Li2LaTcN4 (Pmn21) | DFT-r2SCAN | nearest neighbours (Tc–N): 1.80 Å | nearest neighbours (Li–N): 2.01 Å | nearest neighbours (La–N): 2.47 Å
Al<sub>2</sub>Se<sub>2</sub>S (C2/m) | r²SCAN+rVV10 | nearest neighbours (Al–S): 2.30 Å | nearest neighbours (Al–Se): 2.33 Å
CuMnSnS<sub>4</sub> (Imma) | DFT-r2SCAN | nearest neighbours (Cu–S): 2.28 Å | nearest neighbours (Mn–S): 2.48 Å | nearest neighbours (Sn–S): 2.56 Å
Cs<sub>4</sub>AuBr<sub>2</sub>Cl (P2/m) | r²SCAN+rVV10 | nearest neighbours (Cs–Cl): 3.50 Å | nearest neighbours (Cs–Au): 3.55 Å | nearest neighbours (Cs–Br): 3.57 Å
Ag<sub>2</sub>AlSbSe<sub>4</sub> (P1) | r²SCAN+rVV10 | nearest neighbours (Al–Se): 2.34 Å | nearest neighbours (Ag–Se): 2.61 Å | nearest neighbours (Sb–Se): 2.64 Å
CuGeSbO<sub>5</sub> (C2/c) | DFT-r2SCAN | nearest neighbours (Ge–O): 1.75 Å | nearest neighbours (Cu–O): 1.94 Å | nearest neighbours (Sb–O): 1.97 Å
Rb<sub>2</sub>NaScCl<sub>6</sub> (Fm-3m) | r²SCAN+rVV10 | nearest neighbours (Sc–Cl): 2.47 Å | nearest neighbours (Na–Cl): 2.67 Å | nearest neighbours (Rb–Cl): 3.63 Å
La3RhAg2In3 (P-62m) | DFT-r2SCAN | nearest neighbours (Rh–In): 2.87 Å | nearest neighbours (Ag–In): 2.99 Å | nearest neighbours (La–Rh): 3.04 Å
Mg2BeCl6 (C2/c) | r²SCAN+rVV10 | nearest neighbours (Be–Cl): 2.03 Å | nearest neighbours (Mg–Cl): 2.34 Å
MnTaS<sub>4</sub> (P2/m) | r²SCAN+rVV10 | nearest neighbours (Mn–S): 2.41 Å | nearest neighbours (Ta–S): 2.41 Å
Ag<sub>3</sub>Cd<sub>4</sub>F<sub>12</sub> (Im-3) | DFT-r2SCAN | nearest neighbours (Cd–F): 2.23 Å | nearest neighbours (Ag–F): 2.26 Å
VSeCl (C2/m) | r²SCAN+rVV10 | nearest neighbours (V–Se): 2.41 Å | nearest neighbours (V–Cl): 2.51 Å